GaN, Li-on-Ga substitution (LiGa), charge +1, spin 3/2, about Cs symmetry, nucleus: Li with 4 N at 1.95 to 2.20 Å, part of the defect, 2.13 Å from the atom with the most spin; HSE (remark: a lower, rearranged state exists; the ground state is unsure); isotropic HFCC of ⁷Li: -2.53 MHz; anisotropic ⁷Li hyperfine constant b (A∥ = a + 2b): -0.70 MHz; e²qQ/h for ⁷Li: 0.21 MHz; EFG asymmetry parameter η: 0.08; local spin population from Voronoi analysis: 0.112 electrons; Ns↑ − Ns↓ in the atom's PAW sphere: -0.001 electrons